Computed values

According to r2SCANh, ZnBe₄(CN₂)₅ (No. 82) has an energy of formation of -0.46 eV/atom.

At the DFT-r2SCAN level, the (211) face of cesium mercury antimonide (CsHgSb) (No. 61) shows a surface energy of 0.19 J/m2.

According to DFT-PBEsol, Li2Au2SnSb (P-4m2) has a volume of 20.8 Å³/atom.

At the G0W0 with spin-orbit coupling level, Sr3PbSe2S2 (P4/mmm) shows a calculated band gap of 1.13 eV.

According to DFT-r2SCAN, AlSi2C2N (R3m) (temperature: 300) has a lattice thermal conductivity in its best direction at 300 K by the Boltzmann equation in r2SCAN of 318.01 W/(m K), a mean lattice thermal conductivity with one isotope of each element at 300 K by the Boltzmann equation in r2SCAN of 297.85 W/(m K), a share of the heat-carrying phonons' scattering that is by four-phonon collisions at 300 K by the Boltzmann equation in r2SCAN of 1.3 %, a free path beyond which half of the heat is carried at 300 K by the Boltzmann equation in r2SCAN of 454.9 nm, a lattice thermal conductivity along a at 300 K by the Boltzmann equation in r2SCAN of 318.01 W/(m K) and a lattice thermal conductivity along b at 300 K by the Boltzmann equation in r2SCAN of 318.01 W/(m K).

According to Boltzmann equation in PET-MAD, on a structure that the potential relaxed and DFT didn't, magnesium platinum oxide (MgPtO₃) (No. 148) (temperature: 300) has a share of the lattice thermal conductivity that is tunnelling between modes at 300 K by the Boltzmann equation in a learned potential of 1.25 %, a share of the heat-carrying phonons' scattering that is by four-phonon collisions at 300 K by the Boltzmann equation in a learned potential of 5.2 %, a free path beyond which half of the heat is carried at 300 K by the Boltzmann equation in a learned potential of 62.9 nm, a lattice thermal conductivity along a at 300 K by the Boltzmann equation in a learned potential of 21.63 W/(m K), a lattice thermal conductivity along b at 300 K by the Boltzmann equation in a learned potential of 21.63 W/(m K) and a lattice thermal conductivity along c at 300 K by the Boltzmann equation in a learned potential of 12.46 W/(m K).

At the DFT-r2SCAN level, the (0001) intermetallic LiPdGa surface (No. 164) shows a surface energy of 0.92 J/m2.

At the DFT-r2SCAN level, the (10-11) surface of hcp Al (P63/mmc) shows a surface energy of 0.94 J/m2. As measured, Al (Fm-3m) has a mean surface energy of 1.08 J/m² (solid at melting point).

According to DFT-HSE06, HgZnO2 (R-3m) has a calculated least direct gap of 2.48 eV, a density of 9.06 g/cm³ and an energy above competing phases of 90 meV/atom.

According to r2SCAN+rVV10, LiAlSiS₄ (No. 20) has a volume of 21.0 Å³/atom.

At the DFT-r2SCAN level, M'-fergusonite erbium tantalate (temperature: 300) shows a lattice thermal conductivity along c at 300 K by the Boltzmann equation in r2SCAN of 7.42 W/(m K).

According to HSE06+D3, Bi₄Te₃S₃ (No. 160) has a net moment of 0.00 μB/atom.